DFT results

Crystal	Space group	Case	Functional	Result
CsNiV3O9	P-6c2	-	r2SCAN	shear modulus G 25 GPa; elastic modulus 65 GPa
Ti4AlSnB3N	P-6m2	-	r2SCAN	E_form -1.00 eV per atom
ZrMo3Te6I2	Cmcm	-	r²SCAN+rVV10	mass density 7.13 g/cm3; cohesive energy 3.91 eV per atom
YPd5Tl2	I4/mmm	-	r2SCAN	mass density 11.80 g/cm3; energy above the convex hull of competing phases 85 meV per atom; cohesive energy 4.07 eV per atom; density of states at the Fermi energy 0.29 per eV per atom
Hf2ZrO	Cc	-	r2SCAN	shear modulus G 77 GPa; elastic modulus 198 GPa
Sb3O3(BO3)	P-1	-	r2SCAN	shear modulus G 17 GPa; elastic modulus 42 GPa
SrSnF6	R-3	-	rev-vdW-DF2	atomic volume 13.4 A^3/atom
BiRhHf15Ti7O48	Cmm2	-	r²SCANh	calculated bandgap energy 2.07 eV
Li5Pd3H5	P4/mmm	-	r2SCAN	average surface energy of the equilibrium crystal shape 0.48 J/m²; fraction of the Wulff shape covered by the predominant {hkl} family 48 %; flatness of the Wulff polyhedron 1.81; elongation of the equilibrium crystal shape 1; ECS sphericity 0.79; energy of formation for a particle 5 nanometres in size -0.395 eV per atom
Pd5PtSb2	Pbam	-	PBEsol	bulk modulus B 184 GPa
ErZnAl	P63mc	-	r2SCAN	bulk modulus B 80 GPa
Hf10Ga7(11-22)	P-31m	-	r2SCAN	surface energy γ 1.85 J/m²
RbB5C	P4/m	-	r²SCAN+rVV10	mass density 3.47 g/cm3; energy above the convex hull of competing phases 7 meV per atom; cohesive energy 5.84 eV per atom
Ag2Au7Al3O6	C2/m	(131) surface	r2SCAN	surface energy γ 0.94 J/m²
Cs6Ag3Ta2SbTe12	Fddd	-	r²SCANh	E_form -0.79 eV per atom
Y10Pt5Bi	P4/nbm	interstitial H	r2SCAN	binding energy (BE) of one additional H atom 1.19 eV; ΔV_rel(H_i) 1.5 Å^3; change in total magnetic moment of the cell on adding one H atom -0.78 μ_B
Sr4ZrIr2O9	P321	-	r2SCAN	net magnetic moment μ 0.00 μB/atom
BaZnF4	Cmc21	-	r2SCAN	mass density 5.21 g/cm3; cohesive energy 4.58 eV per atom
Ca2MnN2	C2/m	-	HSE06	calculated E_g^dir 0.65 eV
Sr2GaPbN	P21/m	-	r²SCAN+rVV10	mass density 6.01 g/cm3; energy above the convex hull of competing phases 2 meV per atom; cohesive energy 3.71 eV per atom; density of states at the Fermi energy 0.10 per eV per atom
PbCdTeO6	C2	-	r2SCAN	net magnetic moment μ 0.00 μB/atom
Li2MnTiO4	Imma	-	r²SCAN+U	calculated bandgap energy 0.74 eV
Al3BC3	P-3c1	(10-10) surface	r2SCAN	surface energy γ 1.88 J/m²
Ca4Sb6O19	I23	-	r2SCAN	bulk modulus B 111 GPa